DFT results

We ran r²SCAN on Li2GeO3 [P-1] and found that its density is 3.41 g/cm^3 and its cohesive energy of the solid is 4.70 eV/atom. When Li2GeO3 (Cmc21) is measured, the density is 3.5 g/cm³ (single crystal, 293 K, ultrasonic velocity).
When rhombohedral Ca$_4$MnS$_5$ [R-3m] is calculated with r2SCAN+rVV10, the density is 2.88 g/cm^3, the ΔE vs. competing phases is 29 meV atom⁻¹ and the cohesive energy of the solid is 4.95 eV/atom.
We ran r²SCAN on orthorhombic Hf$_2$Ni$_2$Sn [Pmn2$_1$] and found that its density is 11.04 g/cm^3, its ΔE vs. competing phases is 118 meV atom⁻¹, its cohesive energy of the solid is 5.55 eV/atom and its DOS at E$_F$ is 0.28 per eV per atom.
When triclinic Li$_4$TeO$_5$ [P-1] is calculated with GGA-PBE, the density is 4.09 g/cm^3, the ΔE vs. competing phases is -31 meV atom⁻¹ and the cohesive energy of the solid is 4.18 eV/atom.
When monoclinic La(OH)$_3$·H$_2$O [Pm] is calculated with r2SCAN+D4, the density is 3.78 g/cm^3.
We ran GGA-PBE on Rb2SiAs2 [Ibam] and found that its density is 3.46 g/cm^3, its ΔE vs. competing phases is -102 meV atom⁻¹ and its cohesive energy of the solid is 2.86 eV/atom.
When alpha-As2Te3 [C2/m] is calculated with r2SCAN+D4, the density is 5.98 g/cm^3 and the ΔE vs. competing phases is -3 meV atom⁻¹. Measurements on it find a density of 6 g/cm³ (monoclinic, single crystal, 293 K).
We ran r2SCAN+D4 on monoclinic Mo$_2$S$_3$ [P2$_1$/m] and found that its density is 5.81 g/cm^3, its ΔE vs. competing phases is 48 meV atom⁻¹ and its DOS at E$_F$ is 0.33 per eV per atom. Experimentally, Mo2S3 (P21/m) has a density of 5.91 g/cm³ (monoclinic).
When triclinic HgTeI$_6$ [P1] is calculated with GGA-PBE, the density is 4.58 g/cm^3, the ΔE vs. competing phases is 26 meV atom⁻¹ and the cohesive energy of the solid is 1.48 eV/atom.
When LuNiSn [P-62m] is calculated with GGA-PBE, the density is 10.09 g/cm^3, the ΔE vs. competing phases is -61 meV atom⁻¹, the cohesive energy of the solid is 4.67 eV/atom and the DOS at E$_F$ is 0.44 per eV per atom.
We ran r²SCAN on cubic Li$_2$CuSi [F-43m] and found that its density is 3.58 g/cm^3, its ΔE vs. competing phases is -15 meV atom⁻¹, its cohesive energy of the solid is 3.21 eV/atom and its DOS at E$_F$ is 0.25 per eV per atom.
We ran r2SCAN+D4 on ScCl3 [P63/m] and found that its density is 2.33 g/cm^3. In experiments on ScCl3 (rhombohedral, R-3), the density is 2.39 g/cm³ (298 K, X-ray density).
We ran r2SCAN+rVV10 on LiCd2InTe4 [I-42m] and found that its density is 5.30 g/cm^3, its ΔE vs. competing phases is -1 meV atom⁻¹ and its cohesive energy of the solid is 2.75 eV/atom.
When tetragonal Zn$_2$GeS$_4$ [I-42m] is calculated with r²SCAN, the density is 3.71 g/cm^3, the ΔE vs. competing phases is 7 meV atom⁻¹ and the cohesive energy of the solid is 3.39 eV/atom.
We ran r²SCAN on YScNiSi2 [C2/m] and found that its density is 4.71 g/cm^3, its ΔE vs. competing phases is 48 meV atom⁻¹, its cohesive energy of the solid is 5.28 eV/atom and its DOS at E$_F$ is 0.45 per eV per atom.
When AgInS2 [Cm] is calculated with GGA-PBE, the density is 2.32 g/cm^3, the ΔE vs. competing phases is 110 meV atom⁻¹ and the cohesive energy of the solid is 3.07 eV/atom. As measured, AgInS2 (chalcopyrite, I-42d) has a density of 5 g/cm³ (X-ray).
When Y2Ni2Ge [Immm] is calculated with r²SCAN, the density is 6.73 g/cm^3, the ΔE vs. competing phases is 52 meV atom⁻¹, the cohesive energy of the solid is 4.91 eV/atom and the DOS at E$_F$ is 0.65 per eV per atom.
When orthorhombic LaRhS$_3$ [Pnma] is calculated with GGA-PBE, the density is 5.72 g/cm^3 and the cohesive energy of the solid is 5.17 eV/atom.
We ran r²SCAN on Ca6La3Os [P63/mmc] and found that its density is 3.51 g/cm^3 and its cohesive energy of the solid is 3.29 eV/atom.
We ran r²SCAN on rhombohedral AgAsO$_3$ [R-3] and found that its density is 6.43 g/cm^3, its ΔE vs. competing phases is -23 meV atom⁻¹ and its cohesive energy of the solid is 3.84 eV/atom.
We ran r²SCAN on cubic KBaSb [F-43m] and found that its density is 3.53 g/cm^3 and its cohesive energy of the solid is 2.79 eV/atom.
When Tl2SiXeF6 [I4/mmm] is calculated with r²SCAN, the density is 5.85 g/cm^3, the ΔE vs. competing phases is 46 meV atom⁻¹ and the cohesive energy of the solid is 3.96 eV/atom.
We ran GGA-PBE on NaHgSb [P63/mmc] and found that its density is 6.25 g/cm^3, its ΔE vs. competing phases is 13 meV atom⁻¹, its cohesive energy of the solid is 1.55 eV/atom and its DOS at E$_F$ is 0.05 per eV per atom.
We ran r2SCAN+rVV10 on rhombohedral La$_2$RuI$_2$ [R-3m] and found that its density is 6.11 g/cm^3 and its cohesive energy of the solid is 4.61 eV/atom.
When rock-salt YS [Fm-3m] is calculated with r²SCAN, the density is 4.76 g/cm^3, the cohesive energy of the solid is 5.80 eV/atom and the DOS at E$_F$ is 0.448 per eV per atom. As measured, YS (Fm-3m) has a density of 4.95 g/cm³.
We ran r²SCAN on cubic YbCoH$_3$ [Pm-3m] and found that its density is 9.05 g/cm^3 and its cohesive energy of the solid is 3.28 eV/atom.
We ran r²SCAN on tetragonal Na$_2$Li$_2$Si$_3$O$_8$ [I-4] and found that its density is 2.61 g/cm^3, its ΔE vs. competing phases is 101 meV atom⁻¹ and its cohesive energy of the solid is 5.43 eV/atom.
We ran r2SCAN+rVV10 on tetragonal Cs$_2$AgICl$_6$ [I4/mmm] and found that its density is 3.69 g/cm^3, its ΔE vs. competing phases is 46 meV atom⁻¹ and its cohesive energy of the solid is 2.67 eV/atom.
When orthorhombic Tl$_2$NiTe$_2$ [Pbam] is calculated with r2SCAN+rVV10, the density is 8.66 g/cm^3, the ΔE vs. competing phases is 22 meV atom⁻¹, the cohesive energy of the solid is 3.19 eV/atom and the DOS at E$_F$ is 0.08 per eV per atom.
We ran r²SCAN on Na2HgIn [F-43m] and found that its density is 6.31 g/cm^3, its ΔE vs. competing phases is 18 meV atom⁻¹, its cohesive energy of the solid is 1.50 eV/atom and its DOS at E$_F$ is 0.33 per eV per atom.
We ran r²SCAN on CsCl-type LaZn and found that its density is 6.42 g/cm^3, its ΔE vs. competing phases is -8 meV atom⁻¹, its cohesive energy of the solid is 3.03 eV/atom and its DOS at E$_F$ is 0.98 per eV per atom.
We ran r²SCAN on neighborite (NaMgF$_3$) and found that its density is 3.12 g/cm^3, its ΔE vs. competing phases is -31 meV atom⁻¹ and its cohesive energy of the solid is 4.60 eV/atom. When it is measured, the density is 3.058 g/cm³ (orthorhombic perovskite, 298 K).